{"formula": "monoclinic SiGe5P6", "sg": "Cm, No. 8", "xc": "r2SCAN+D3(BJ)", "density [g/cm3]": 3.723, "average nearest-neighbor distance [Å]": 2.309, "unit cell dimension a [Å]": 6.241, "b-axis length [Å]": 10.81, "lattice parameter c [Å]": 7.910, "angle β between the conventional lattice vectors a and c [degrees]": 105.2}
{"formula": "CoGeSi", "sg": "F-43m", "xc": "r2SCAN", "density [g/cm3]": 6.556, "average nearest-neighbor distance [Å]": 2.359, "unit cell dimension a [Å]": 5.448, "mean Ge-site bond distance (CN = 4) [Å]": 2.359}